With PBEsol, we obtain for ScIn2AlN4 (space group #38) a static dielectric constant ε0 of 11.8. Calculations on RbK2LaCl6 (space group R3) (+1.5% uniaxial strain along [0001]) with PBEsol yield a static dielectric constant ε0 of 5.5. When SrZrO3 (perovskite, Pnma) is measured, the static permittivity is 30 (ceramic). With PBEsol, we obtain for SrZrO3 (strontium zirconium trioxide) (space group #12) a static dielectric constant ε0 of 13.6. With LDA, we obtain for SrBeSbH (space group #156) a static dielectric constant ε0 of 13.7. Calculations on LiICl2 (space group #194) with r2SCAN (remark: doubtful) yield a static dielectric constant ε0 of 14.1. As measured, unstrained GaP (cubic, F-43m) has a static permittivity of 11.1. Calculations on wurtzite gallium monophosphide (+1.5% biaxial strain in the (10-10) plane) with r2SCAN yield a static dielectric constant ε0 of 11.4. With r2SCAN, we obtain for Ba3In2O6 (space group #139) (-1% biaxial strain in the (110) plane) a static dielectric constant ε0 of 21.2. Calculations on InGaPoSe2 (space group #9) with PBEsol (remark: doubtful) yield a static dielectric constant ε0 of 11.5. With r2SCAN, we obtain for β-gallium sesquiselenide (space group #9) (+1.5% biaxial strain in the (010) plane) a static dielectric constant ε0 of 10.6. With PBEsol, we obtain for YAlF6 (space group #225) a static dielectric constant ε0 of 5.5. Calculations on Na2SeO4 (disodium selenate) (space group #121) with r2SCAN yield a static dielectric constant ε0 of 4.0. Calculations on AlTaO4 (aluminum orthotantalate) (space group #13) (on the lattice of AlVO4) with PBEsol yield a static dielectric constant ε0 of 18.6. With PBEsol, we obtain for Rb2NaIrCl6 (space group #87) a static dielectric constant ε0 of 7.1. With PBEsol, we obtain for BaS3 (barium trisulfide) (space group #41) (-1.2% uniaxial strain along [010]) (remark: doubtful) a static dielectric constant ε0 of 10.0. With PBEsol, we obtain for Na2BeGeSe4 (space group #82) a static dielectric constant ε0 of 10.8. With PBEsol, we obtain for BaCdOSe (space group #186) (-0.75% biaxial strain in the (0001) plane) a static dielectric constant ε0 of 11.7.